First-principles data

* TiCoS2 (P-31m): HSE06 largest local spin magnetic moment μ_spin 1.934 μ_B
* MnBaSO (P2₁/m, #11), +2% biaxial strain parallel to (010): PBEsol+SOC largest local spin magnetic moment μ_spin 3.974 μ_B, maximum absolute local orbital moment 0.003 μ_B
* cesium calcium manganese bromide (Cs₂CaMnBr₆) (P3̄m1, #164): LDA largest local spin magnetic moment μ_spin 4.587 μ_B
* MnK₂Cl₄Br₂ (I4/mmm, #139), -1.2% biaxial strain parallel to (001): r2SCAN largest local spin magnetic moment μ_spin 3.058 μ_B, ΔE vs. the undeformed cell 0.627 meV per atom, avg. in-plane stress (+ = tension) -0.317 GPa